- hexagonal Ru (space group P63/mmc), free-standing 0.68 nm thick (11-20) film, 5 atomic layers thick, top surface covered by an ordered oxygen overlayer at 5 atoms nm⁻²: PBEsol on rescaled r2SCAN geometries (remark: this method missed its lab check on elements' work functions) (Φ_top + Φ_bottom)/2 4.68 eV
- Mo(110) with 0.5 ML O in threefold hollows, (2×1), one impact of a neutral 25 eV Ar atom, 0° incidence, targeted 0.1 Å from the highest atom, which is O, passing 0.10 Å from O 1.1 Å over the top and 1.65 Å from Mo level with the top, 0 K slab, z positive into the surface from the host's highest atom: r2SCAN molecular dynamics (remark: one trajectory, not a mean) change in potential energy ΔU at t = 1.2 fs -0.01 eV, change in potential energy ΔU at t = 7.1 fs 0.12 eV, change in potential energy ΔU at t = 13.1 fs 1.69 eV, change in potential energy ΔU at t = 19.6 fs 8.13 eV, change in potential energy ΔU at t = 24.6 fs 11.50 eV, change in potential energy ΔU at t = 32.8 fs 7.61 eV
- elementary reaction Si3H8* → SiH3SiH2SiH2* + H* on the Si-terminated (111) surface of C54-phase TiSi2 at a preadsorbed Br coverage of 8.8 nm⁻², surface cell area 1.36 nm²: harmonic transition-state theory on rev-vdW-DF2 (remark: this method missed its lab check on clean surfaces' barriers; the surface itself rearranges; the layer rearranges into a lower form than its reference; it may split as it lands; the layer has a lower arrangement that the search missed; counts from the reactant's rearranged layer; the top may be too high, as its layer is in a higher form than the reactant's; the search may have missed a lower arrangement of the layer; may include a further rebuilding of the surface; the layer is metastable) 200 °C forward rate constant, log10(k/s⁻¹) -10.5, 300 °C forward rate constant, log10(k/s⁻¹) -6.6, 400 °C forward rate constant, log10(k/s⁻¹) -3.9
- exchange reaction RuHCl3(g) + SiH4(g) → RuH2Cl2(g) + SiH3Cl(g): ωB97X-D3(BJ) (remark: a ground state's spin is unsure; spin-contaminated) Δ‡S at 298 K and 1 bar (singlet PES, referenced to separated reactants) -149.2 J/(mol K), ZPE contribution to ΔH‡ relative to the separated reactants on the singlet surface 8.2 kJ mol⁻¹
- tetragonal rutile SnO2, In_Sn-In_Sn pair, charge -1, spin 1/2, about Cs symmetry, nucleus: Sn with 6 O at 2.03 to 2.09 Å, 3.71 Å from the atom with the most spin: DFT-HSE06 (remark: the isotropic part lacks core polarization) tin-119 hyperfine tensor eigenvalue with the smallest absolute value 10.1 MHz, ¹¹⁹Sn hyperfine A-tensor eigenvalue with the second-largest absolute value 11.2 MHz, tin-119 hyperfine tensor eigenvalue with the largest absolute value 11.5 MHz
- α-Al2O3 (space group R-3c), Zn on Al's site, net spin 2 μB at charge +1 and 1 μB at charge 0: DD-r2SCAN (remark: such values missed their lab check) Franck–Condon relaxation energy in charge state +1 after a vertical transition from charge state 0 1.18 eV, Franck–Condon relaxation energy in charge state 0 after a vertical transition from charge state +1 1.58 eV
- Si dangling bond backed by three C near the nitrided SiO2/4H-SiC interface on the polar faces, 0.7 Å into the 4H-SiC from interface 1, the Si face, (0001), of 4H-SiC against nitrided SiO2, total charge 0, reaction: Si-F + H2O → Si-OH + HF: HISS (remark: one path at one site in one model; an end point may not be fully relaxed; not checked against measurements) activation energy of the reverse reaction 1.58 eV
- amorphous Ga-Zn oxide (Ga:Zn = 1:5), Zn atom (bonded to 4 O at 1.91 to 2.01 Å), defect-free, quenched sample 6: LAK on r2SCAN geometries (remark: such values missed their lab check; a learned potential made the glass) QCC C_Q for Zn-67 10.9 MHz
- reconstructed SrO-terminated tetragonal SrTiO3(001) after hydroxylation, with bridging OH on two Sr and lattice OH, in which 5.0 OH per nm² have been replaced by Cl, 1.21 nm² surface cell: HSE06//r2SCAN+rVV10 (remark: a rebuilt layer, which a real surface needn't reach) vacuum-referenced VBM of the slab's upper half -7.29 eV, conduction band minimum of the slab's upper half relative to vacuum -3.52 eV
- antipolar orthorhombic (Pbca) HfO2 with La on 12.5% of the cation sites, Si on 6.25% of the cation sites and compensating vacancies on 3.12% of the O sites, stress-free, one quasi-random Hf26La4Si2O62 cell: r2SCAN+rVV10 (remark: not checked against measurements) E − E_Pca2_1 -5.7 meV per formula unit
- gaseous W(PF3)2, name: bis(trifluorophosphine)tungsten: binary-encounter-Bethe (BEB) theory on G0W0 levels//ωB97X-D3(BJ) (remark: not checked against measurements) Maxwellian-averaged ionization rate coefficient at an electron temperature of 2 eV 1.2e-15 m³/s, Maxwellian-averaged ionization rate coefficient at an electron temperature of 3 eV 6.3e-15 m³/s, Maxwellian-averaged ionization rate coefficient at an electron temperature of 5 eV 3e-14 m³/s, Maxwellian-averaged ionization rate coefficient at an electron temperature of 10 eV 1.3e-13 m³/s
- amorphous In-Ga-O with In:Ga = 2:1, In atom (neighbours O at 2.08, 2.18, 2.19, 2.21 and 2.27 Å; H at 1.91 Å; nearest metal Ga at 3.11 Å; 1.91 Å from the defect) at an O vacancy holding two H (charge 0; as two H on metals; the missing O was bonded to 4 In; nearest metals In at 2.2 Å, In at 2.2 Å, In at 2.3 Å, In at 2.4 Å and Ga at 3.7 Å): r2SCAN ΔSCF (remark: not checked against measurements; a learned potential made the glass) ΔBE(In 3d) relative to the In mean in the defect-free film -0.17 eV
- a single Sn adatom at a close-packed step of Rh(100): r2SCAN+rVV10 (remark: this method missed its lab check on barriers; the program warned about an electronic state; the slab's magnetism may be an artefact) diffusion barrier for hops on the terrace above the step 0.757 eV, hopping activation energy along the base of the step 0.536 eV, activation energy for hopping down over the step edge, starting at the upper edge 1.129 eV, step-edge (Ehrlich–Schwoebel) barrier for interlayer hopping, descent saddle minus terrace saddle 0.469 eV, step-descent barrier by exchange, from the upper step edge 1.310 eV, Schwoebel barrier for exchange at the step edge (descent saddle less terrace saddle) 0.649 eV
- amorphous In-Ga-Zn-O (In:Ga:Zn = 5:1:6), In atom (bonded to 5 O; to 6 O without the defect; 3.36 Å from the defect) at interstitial H (charge -1; as a hydroxyl; nearest metals Ga at 2.4 Å, In at 2.5 Å, Ga at 2.5 Å, Zn at 2.6 Å and Zn at 2.6 Å): LAK on r2SCAN geometries (remark: such values missed their lab check, which had only other elements; a learned potential made the glass; it may ionize in a larger cell; metals trap two of the electrons, and in HSE06 such forms are almost never as stable as charge +1; includes a lasting rearrangement of the glass) QCC C_Q for In-115 181 MHz
- fluorinated bixbyite In2O3(111) with 3.4 F/nm², top In atom (originally bonded to 3 O and 3 F) carrying 1 tfac (the surface has 1 F fewer; tfac = trifluoroacetylacetonate), 1.78 nm² surface cell: r2SCAN+rVV10 (remark: a state may be metastable) Bader net atomic charge (NAC) of In 2.01 e, summed ligand Bader charge -0.72 e, Δz(In), outward positive 0.01 angstrom, minimum In-surface bond length 2.09 angstrom, residual coordination number of the In atom to the surface 5
- germanium substituting for indium near the interface of amorphous HfO2 on amorphous In3GaZn2O8, at a depth of 0.7 Å in amorphous In3GaZn2O8 from interface 2, 6-fold coordinated by O: HISS (remark: one site in one model; one charge is only metastable; the glass itself may hold the carrier; the same calculation in HSE06 missed its lab check) +1/-1 trap level above the valence band edge of amorphous In3GaZn2O8 3.88 eV, 0/-1 trap level above the valence band edge of amorphous In3GaZn2O8 3.33 eV
- reaction 5 W(s) + W(CH3)6(g) → 6 WC(s) + 9 H2(g): optB88-vdW//rev-vdW-DF2 (remark: this method missed its lab check, putting depositions too far uphill) electronic energy change of the reaction, ΔE -3.48 eV, free energy change of the reaction at 200 °C, 1 bar of each gas -9.20 eV, free energy change of the reaction at 300 °C, 1 bar of each gas -10.04 eV, free energy change of the reaction at 400 °C, 1 bar of each gas -10.88 eV
- model 2 of an amorphous SiO2 film on amorphous InGaZnO4, Si atom (bonded to 1 H at 1.48 Å and 3 O at 1.62 to 1.64 Å; bonded to the added H; 0.8 Å into the amorphous SiO2 from the interface) at an O vacancy with added H (charge +1; 0.1 Å into the amorphous SiO2 from the interface) in a stack: r2SCAN ΔSCF on HSE06 geometries (remark: atoms' shifts narrowly missed their lab check; one small model of the interface; includes a wider rearrangement of the stack; the frozen core made Si's shifts 12% too large in test molecules) silicon 2p binding energy minus its average over the interior of the amorphous SiO2 lacking the defect -0.64 eV
- monoclinic ZrO2 (space group P21/c), As on O's site, on the O site with 3 Zr neighbours at a mean 2.09 Å, net spin 0 μB at charge +1 and 1 μB at charge 0, in a metastable form at charge +1: DD-r2SCAN (remark: it has rearranged away from the named sites; a lower electronic state was found; one charge is never the lowest (negative U); such values missed their lab check) Eem^vert (e⁻ capture, initial q = +1) 0.42 eV, vertical optical transition energy for electron ionization at q = 0 3.85 eV
- NaCl (space group Fm-3m), in tension along [111], other stresses relaxed: DFT-r2SCAN (remark: past the first instability in r2SCAN) minimum acoustic wave modulus ρv_min² (22.5% strain in tension) -0.1 GPa, minimum acoustic wave modulus ρv_min² (25% strain in tension) -1.5 GPa, minimum acoustic wave modulus ρv_min² (27.5% strain in tension) -3.1 GPa, minimum acoustic wave modulus ρv_min² (42.5% strain in tension) -11.6 GPa
- cubic Mo3Si (space group Pm-3n), vacancy-mediated potassium diffusion, on the Mo sublattice, in a pair with one Mo vacancy: optB86b-vdW on r2SCAN geometries (remark: not checked against measurements; activation energies built on it missed their lab check) activation energy for migration in the [010] direction 4.08 eV, upper bound on the 3D migration barrier 4.53 eV, energy of the highest solute–vacancy exchange transition state above the lowest-energy solute–vacancy pair 4.08 eV
- tetragonal ordered Mg0.5Zn0.5Se (space group P-4m2), Rh_Zn, ordered alloy: DD-RSH-CAM zero-phonon line for hole capture in charge state -1 2.64 eV, Franck–Condon shift for hole capture at charge -1 0.46 eV, mean phonon energy Eph for capture of a hole by the -1 charge state 23 meV, Huang–Rhys factor S (lower bound, hole capture, q = -1) 20.3, ΔEb (classical, nonradiative hole capture, q = -1) 2.56 eV, luminescence band maximum for radiative capture of a hole by the defect with charge -1 2.18 eV
- diffusion of the Al self-interstitial along the coincidence interface of Al3Sc(111) with N-terminated wurtzite AlN(000-1), 4:13 surface unit cells, twist angle 13.9°, in-plane strain in AlN of 3.2% and 3.2%: DFT-r2SCAN (remark: this method missed its lab check; an idealized interface) energy barrier to migration along [10-1] 1.48 eV, energy barrier to migration along [-12-1] 1.48 eV, minimum migration barrier over directions, relative to the bulk value 1.41 eV, migration barrier in the easiest direction minus the bulk's, plus the segregation energy -1.46 eV
- clean Al(111), ordered monolayer of the alcohol C8H18O (R-OH → RO* + ½ H2, R = octyl), packing density 4.84 molecules/nm², 1 per supercell: r2SCAN+rVV10 on rev-vdW-DF2 geometries (remark: this kind of calculation missed its lab check; such changes were mostly too negative; a thicker slab binds a little more weakly) coating-induced work function change -2.36 eV
- an N dangling bond (backed by three Ga) with O in place of the N near the interface of HfO2 on GaN(0001), 1.3 Å into the GaN from interface 2, the N face, (000-1), of GaN against HfO2: HISS (remark: one site in one model; shallow levels aren't counted) stable charge state for EF from EV to EC in GaN 0.00 e
- interstitial-type O defect near the boundary of non-crystalline ZrO2 on non-crystalline Al2O3, interface 2, depth 2.6 Å into a-Al2O3, CN(Al) = 2 and CN(O) = 1 for charge +2, CN(Al) = 3 for charge -2: DFT-HSE06 (remark: one site in one model; the defect moves or rebonds away from this site; not converged with the cell's size; its depth differs with its charge; this method missed its lab check) 0/-2 trap level above the valence band edge of amorphous ZrO2 1.96 eV, conduction band minimum of amorphous ZrO2 minus the (0/-2) charge transition level 3.10 eV, 0/-2 trap level above the valence band edge of amorphous Al2O3 1.66 eV, conduction band minimum of amorphous Al2O3 minus the (0/-2) charge transition level 3.78 eV
- the reaction H2* → 2 H* on Ru/Si-terminated CsCl-type RuSi(110) precovered with 14.4 Si per nm², 0.97 nm² cell: r2SCAN+rVV10//rev-vdW-DF2 (remark: the same calculation in rev-vdW-DF2 missed its lab check on clean surfaces' barriers) activation energy from the adsorbed reactant 0.81 eV, transition-state energy relative to the gas-phase reactant 0.76 eV
- Si(100)-(2×1), with one OH and one H on each dimer, and every OH on the same side of the row, reaction O-H* + O-SiH3* → (O)2SiH2* + H2 (later ligand exchange; following O-H* + SiH3(NiPr2) → O-SiH3* + HNiPr2; the grafted Si is bonded to one O of the surface), 1.18 nm² cell: r2SCAN+rVV10 (remark: its k-points omit Γ, so the gap may be too wide; may be largely strain) top of the slab's occupied states referenced to vacuum after the step once any gaseous product has left -5.13 eV, E_LUMO − E_vac of the slab after reaction, with any gaseous byproduct removed -3.58 eV
- amorphous In-Ga-Zn-O (In:Ga:Zn = 1:3:6), Zn atom (bonded to 5 O; 3.57 Å from the defect) at an O vacancy with one H 3.7 Å away (charge -1; as H on metal; the missing O was bonded to 1 Ga and 3 Zn; the metals nearest to the vacant site are Ga at 1.3 Å, Ga at 1.7 Å, Zn at 2.3 Å, Zn at 3.3 Å and Zn at 3.4 Å): LAK on r2SCAN geometries (remark: such values missed their lab check; a learned potential made the glass; metals trap two of the electrons, and in HSE06 such forms are almost never as stable as charge +1) QCC C_Q for Zn-67 -26.0 MHz
- reaction ZrF4* → ZrF3* + F* on Si-terminated ZrSi2(021) (axes c < a < b): rev-vdW-DF2 (remark: this method missed its lab check; an earlier saddle may be higher; only an estimate, as no saddle converged) activation energy from the adsorbed reactant 0.49 eV, transition-state energy relative to the gas-phase reactant -0.70 eV
- O vacancy near the (0001)-oriented 4H-SiC/Al2O3 interface, 0.5 Å into the amorphous Al2O3 from interface 2, the C face, (000-1), of 4H-SiC against Al2O3, total charge +1, reaction: H in the O vacancy → the vacancy + H on a nearby anion: HSE06 + transition-state theory with a kT/h prefactor (remark: one path at one site in one model; the products have a lower arrangement; not checked against measurements) common logarithm of the zero-point-corrected back-reaction rate in s⁻¹ at 125 °C 8.6, common logarithm of the zero-point-corrected back-reaction rate in s⁻¹ at 400 °C 10.6
- one adsorbed zirconium atom at a step with a triangular microfacet (B type) on the (0001) surface of hafnium: DFT-PBEsol (remark: the same calculation in r2SCAN+rVV10 missed its lab check on metal adatoms) Ead at the lower side of the step edge (isolated-atom reference, negative = stable) -6.607 eV